Simulation summary

## Sn4SiS4Se6 in P3m1
r2SCAN+D3(BJ) results
formation energy: -0.45 eV/atom

## HfTiOS in R3m
MACE-MPA-0 (machine-learned potential) results
formation energy: -1.87 eV/atom